DFT results

At the r2SCAN+rVV10 level, the reaction B(CH3)3(g) → B(CH3)2* + CH3* (dissociative adsorption) at two neighbouring top atoms (bare C and bare C) on diamond (111) face with all other surface sites capped by H atoms (0.88 nm² simulation cell) shows a B-C distance at the transition state (a bond that the reaction forms) of 1.75 Å, a C-C distance at the transition state (a bond that the reaction forms) of 2.20 Å, a B-C distance at the transition state (a bond that the reaction breaks) of 1.80 Å and a lower bound on the transition state's imaginary frequency of 459 cm-1.